Simulation summary

HSE06 gives Ti_V (site 2 of 3) in tetragonal V7Ir intermetallic (I4/mmm) (substitution level 1/28) (remark: doubtful: it includes the strain energy of another functional's geometry) an energy of substitution of 0.67 eV.